Cr3 O8 (P-1) / PBE+U / volume: 16 Å³/atom
GdRhF6 (R-3) / DFT (r2SCAN) / net magnetic moment: 0.9 μB/atom